Computed values

ωB97M-V//r2SCAN+rVV10 run on hydroxylated α-cristobalite SiO₂(101) surface with a single-silanol density of 4.9 OH/nm², etch step (*NH)(*O)2SiF + HF(g) + H2O(g) → (*O)2SiF2···*NH2 + H2O(g) (HF adding across the Si-N back bond, with H2O as the proton's relay; NH in place of one of the site's O neighbours), periodic surface cell, 1.63 nm² in area (remark: r2SCAN+rVV10 missed its lab check on barriers) finished: activation barrier (from the adsorbed state) = 0.95 eV, transition-state energy (relative to the separated reactants) = -0.15 eV, reverse barrier (from the adsorbed products) = 0.81 eV